First-principles data

Within rSCAN, SC16 GaAs (uniaxially strained by -3% along [111]) is found to have a ΔE vs. the undeformed cell of 7.553 meV/atom and a σ_uniaxial (tensile > 0) of -3.825 GPa.
Within DFT-LDA, Cu₃InSnBi [No. 146] (remark: doubtful) is found to have a density of states N(E) averaged over approximately EF ± 0.2 eV of 0.457 states/eV per atom.